HSE06-D3(BJ)//r2SCAN+rVV10 predicts that the reaction Sn(THF)* + 4 F* → Sn vacancy + SnF4(THF)(g) at a top Sn atom (originally bonded to 5 O and 1 F) on fluorinated (110)-oriented rutile SnO2 with a surface fluorine concentration of 9.3 atoms nm⁻² (cell area 1.29 nm²) (remark: not checked against measurements; a state may be metastable; sensitive to the slab's thickness) has an energy cost of releasing the etch product from the surface into the gas phase of 3.79 eV. rev-vdW-DF2//r2SCAN+rVV10 predicts that the reaction Al(NMe2)2* + F* → Al vacancy + AlF(NMe2)2(g) at a top Al atom (originally bonded to 6 F) on α-AlF3(01-12) at its sixfold-coordinated site (cell area 1.92 nm²) (remark: not checked against measurements; a state may be metastable) has an energy cost of releasing the etch product from the surface into the gas phase of 4.29 eV. RPBE//r2SCAN+rVV10 predicts that the reaction Zr(NH3)2* + 4 F* → Zr vacancy + ZrF4(NH3)2(g) at a top Zr atom (originally bonded to 6 F) on β-ZrF4(-111) surface (cell area 1.80 nm²) (remark: not checked against measurements; a state may be metastable) has an energy cost of releasing the etch product from the surface into the gas phase of 0.24 eV. RPBE//r2SCAN+rVV10 gives the reaction Ga(OH)2* + F* → Ga vacancy + GaF(OH)2(g) at a top Ga atom (originally bonded to 5 F) on 5-coordinated surface site of GaF3 (01-12) (cell area 2.01 nm²) (remark: not checked against measurements) an energy cost of releasing the etch product from the surface into the gas phase of 2.79 eV. HSE06-D3(BJ)//r2SCAN+rVV10 predicts that the reaction Hf(dmae)3* + F* → Hf vacancy + HfF(dmae)3(g) (dmae = 2-dimethylaminoethoxide) at a top Hf atom (originally bonded to 6 F; already out on the surface, 6.3 Å from its lattice site) on F-terminated m-HfO2(-111) (18.3 F nm⁻²) (with surface reconstruction, 1.31 nm² surface cell) (remark: not checked against measurements; crowded by its periodic images; the surface has many rebuilt forms, and lower ones may exist; the surface is metastable, as it has a lower form) has an energy cost of releasing the etch product from the surface into the gas phase of 3.98 eV. HSE06-D3(BJ)//r2SCAN+rVV10 predicts that the reaction CdBr* + F* → Cd vacancy + CdFBr(g) at a top Cd atom (originally bonded to 7 F) on CdF2(111) (1.50 nm² cell) (remark: not checked against measurements) has an energy cost of releasing the etch product from the surface into the gas phase of 4.24 eV. HSE06-D3(BJ)//r2SCAN+rVV10 gives the reaction Mg(CH3COO)2* → Mg vacancy + Mg(CH3COO)2(g) at a top Mg atom (originally bonded to 5 Cl) on MgCl2(10-14) (1.56 nm² cell) (remark: not checked against measurements) an energy cost of releasing the etch product from the surface into the gas phase of 3.25 eV. RPBE//r2SCAN+rVV10 gives the reaction Ni(TMEDA)* + 2 Cl* → NiCl2(TMEDA)(g) (TMEDA = tetramethylethylenediamine) at the added Ni atom (originally bonded to 4 Cl) on NiCl2 (10-14) with one NiCl2 unit added (cell area 1.44 nm²) (remark: not checked against measurements) an energy cost of releasing the etch product from the surface into the gas phase of 0.19 eV. rev-vdW-DF2//r2SCAN+rVV10 gives the reaction W(CO)6* → W(CO)6(g) at the added W atom (originally bonded to 4 W) on W(110) surface with an adatom (cell area 1.77 nm²) (remark: not checked against measurements; a state may be metastable) an energy cost of releasing the etch product from the surface into the gas phase of 4.84 eV. rev-vdW-DF2//r2SCAN+rVV10 gives the reaction LaBr3* → La vacancy + LaBr3(g) at a top La atom (originally bonded to 8 Cl) on LaCl3(10-10) surface (cell area 1.96 nm²) (remark: not checked against measurements) an energy cost of releasing the etch product from the surface into the gas phase of 4.53 eV. HSE06-D3(BJ)//r2SCAN+rVV10 gives the reaction Sn(NH2)4* → Sn vacancy + Sn(NH2)4(g) at a top Sn atom (originally bonded to 6 F) on SnF4(001) surface (cell area 1.65 nm²) (remark: not checked against measurements; a state may be metastable) an energy cost of releasing the etch product from the surface into the gas phase of 5.91 eV. HSE06-D3(BJ)//r2SCAN+rVV10 predicts that the reaction Zn(CH3COO)2* → Zn vacancy + Zn(CH3COO)2(g) at a top Zn atom (originally bonded to 5 F) on ZnF2(110) surface (cell area 1.65 nm²) (remark: not checked against measurements; a state may be metastable) has an energy cost of releasing the etch product from the surface into the gas phase of 3.88 eV. ωB97M-V//r2SCAN+rVV10 gives the reaction Al(acnac)3* → Al vacancy + Al(acnac)3(g) (acnac = 4-iminopent-2-en-2-olate) at a top Al atom (originally bonded to 3 O and 3 F) on (0001) surface of fluorinated α-Al2O3, 15.3 F atoms/nm² (cell area 1.37 nm²) (remark: not checked against measurements; a state may be metastable) an energy cost of releasing the etch product from the surface into the gas phase of 1.98 eV. r2SCAN+rVV10 predicts that the reaction HfBr4* → HfBr4(g) at the added Hf atom (originally bonded to 6 F) on HfF4(100) with one added HfF4 unit (1.52 nm² cell) (remark: not checked against measurements; a state may be metastable) has an energy cost of releasing the etch product from the surface into the gas phase of 1.46 eV. RPBE//r2SCAN+rVV10 predicts that the reaction Mn(NMe2)2* → Mn vacancy + Mn(NMe2)2(g) at a top Mn atom (originally bonded to 5 Cl) on MnCl2(10-14) surface (cell area 1.58 nm²) (remark: not checked against measurements) has an energy cost of releasing the etch product from the surface into the gas phase of 0.94 eV. RPBE//r2SCAN+rVV10 gives the reaction Sc(CH3COO)3* + 3 H* (on O) → Sc vacancy holding 3 H + Sc(CH3COO)3(g) at a top Sc atom (originally bonded to 5 O) on clean Sc2O3(111) surface of the bixbyite phase (cell area 1.67 nm²) (remark: not checked against measurements; a state may be metastable) an energy cost of releasing the etch product from the surface into the gas phase of 2.24 eV. rev-vdW-DF2//r2SCAN+rVV10 gives the reaction Si(HCOO)4* + 4 H* (on O) → Si vacancy holding 4 H + Si(HCOO)4(g) at a top Si atom (originally bonded to 4 O) on a-SiO2 with 1.4 free OH/nm² (cell area 1.45 nm²) (remark: not checked against measurements; a state may be metastable; another Si also takes a fifth neighbour, which the equation doesn't show; one patch of a glass that a learned potential made; the site is in a strained three-membered ring; the surface is metastable, as it has a lower form) an energy cost of releasing the etch product from the surface into the gas phase of 1.85 eV. r2SCAN+rVV10 predicts that the reaction Co(CF3COO)2* + 2 H* (on O) → Co vacancy holding 2 H + Co(CF3COO)2(g) at a top Co atom (originally bonded to 5 O) on bare CoO(100) (1.42 nm² cell) (remark: not checked against measurements; a structure isn't fully relaxed; includes a rearrangement of the surface) has an energy cost of releasing the etch product from the surface into the gas phase of 3.88 eV. rev-vdW-DF2//r2SCAN+rVV10 predicts that the reaction In(PEt3)* + 3 F* → In vacancy + InF3(PEt3)(g) at a top In atom (originally bonded to 6 F) on InF3(01-12) surface (cell area 1.17 nm²) (remark: not checked against measurements) has an energy cost of releasing the etch product from the surface into the gas phase of 4.12 eV. ωB97M-V//r2SCAN+rVV10 predicts that the reaction HfH* + 3 F* → Hf vacancy + HfHF3(g) at a top Hf atom (originally bonded to 6 F) on non-crystalline HfOF2 (cell area 1.39 nm²) (remark: not checked against measurements; one site of one small amorphous model) has an energy cost of releasing the etch product from the surface into the gas phase of 2.90 eV. HSE06-D3(BJ)//r2SCAN+rVV10 predicts that the reaction FeBr* + 2 F* → Fe vacancy + FeF2Br(g) at a top Fe atom (originally bonded to 5 F) on 5-coordinated surface site of FeF3 (01-12) (cell area 1.33 nm²) (remark: not checked against measurements; a state may be metastable) has an energy cost of releasing the etch product from the surface into the gas phase of 4.12 eV. rev-vdW-DF2//r2SCAN+rVV10 gives the reaction MgCl2(N2H4)* + 2 H* (on O) → Mg vacancy holding 2 H + MgCl2(N2H4)(g) at a top Mg atom (originally bonded to 5 O) on (100)-oriented MgO with a clean surface (cell area 1.41 nm²) (remark: not checked against measurements; a state may be metastable) an energy cost of releasing the etch product from the surface into the gas phase of 2.78 eV. RPBE//r2SCAN+rVV10 predicts that the reaction Ti(Me2amd)2* + 2 F* → Ti vacancy + TiF2(Me2amd)2(g) (Me2amd = N,N'-dimethylacetamidinate) at a top Ti atom (originally bonded to 4 O and 2 F) on (101) facet of anatase TiO2, fluorinated with 10.3 F per nm² (cell area 1.16 nm²) (remark: not checked against measurements; a state may be metastable) has an energy cost of releasing the etch product from the surface into the gas phase of -0.15 eV.